DFT results

At the BEEF-vdW on rev-vdW-DF2 geometries level, an ordered monolayer of the phosphonic acid C10H6F17O3P (R-PO(OH)2 → RPO3* + H2, R = 1H,1H,2H,2H-perfluorodecyl) on clean Mo(110) (surface density 2.38 molecules per nm², 1 in each cell) (remark: not checked against measurements) shows a monolayer formation energy per molecule from the uncoated substrate and the vapor (negative values favorable) of -3.66 eV and a Φ_bare of 4.80 eV.
At the optB88-vdW on rev-vdW-DF2 geometries level, an ordered monolayer of the alcohol C4H10O (R-OH → RO* + ½ H2, R = butyl) on clean Ru(0001) (surface density 4.54 molecules per nm², 2 in each cell) (remark: not checked against measurements) shows a monolayer formation energy per molecule from the uncoated substrate and the vapor (negative values favorable) of -1.16 eV.
According to r²SCAN+rVV10 on rev-vdW-DF2 geometries, an ordered monolayer of the carboxylic acid C9H18O2 (R-COOH → RCOO* + ½ H2, R = octyl) on bare Cu(111) (4.55 molecules per nm², 1 per cell) (remark: not checked against measurements) has a monolayer formation energy per molecule from the uncoated substrate and the vapor (negative values favorable) of -1.42 eV and a Φ_bare of 4.94 eV.
At the optB88-vdW on rev-vdW-DF2 geometries level, an ordered monolayer of the thiol C2H6S (R-SH → RS* + H*, R = ethyl, H* on a surface anion) on clean (001) surface of monoclinic HfO2 (surface density 2.53 molecules per nm², 2 in each cell) (remark: not checked against measurements) shows a monolayer formation energy per molecule from the uncoated substrate and the vapor (negative values favorable) of -1.83 eV.
According to r²SCAN+rVV10 on rev-vdW-DF2 geometries, an ordered monolayer of the thiol C11H24OS (R-SH → RS* + ½ H2, R = 11-hydroxyundecyl) on clean TiN(100) surface (surface density 3.2 molecules per nm², 2 in each cell) (remark: not checked against measurements) has a monolayer formation energy per molecule from the uncoated substrate and the vapor (negative values favorable) of -2.29 eV and a Φ_bare of 2.79 eV.
According to r²SCAN+rVV10 on rev-vdW-DF2 geometries, an ordered monolayer of the phosphonic acid C11H25O3P (R-PO(OH)2 → RPO3H* + ½ H2, R = undecyl) on clean W(110) (surface density 3.54 molecules per nm², 1 in each cell) (remark: not checked against measurements) has a monolayer formation energy per molecule from the uncoated substrate and the vapor (negative values favorable) of -3.69 eV and a Φ_bare of 5.02 eV.
According to BEEF-vdW on rev-vdW-DF2 geometries, an ordered monolayer of the carboxylic acid C19H38O2 (R-COOH → RCOO* + H*, R = octadecyl, H* on a surface anion) on adsorbate-free α-Al2O3(0001) (surface density 2.56 molecules per nm², 1 in each cell) (remark: not checked against measurements; a surface atom has sunk, which raises the work function, and another form may be as low) has a monolayer formation energy per molecule from the uncoated substrate and the vapor (negative values favorable) of -3.21 eV.